Simulation summary

HSE gives cubic Al₄Sb₃P (P-43m) a Hill shear modulus of 36.40 GPa, a VRH Young's modulus of 91.36 GPa, a mixing energy relative to AlP and AlSb in the F-43m structure of 52.76 meV atom⁻¹, a Poisson's ratio νH in the Hill approximation of 0.255, an empirically estimated Vickers hardness of 5.497 GPa and a vL (polycrystal) of 5.330 km/s.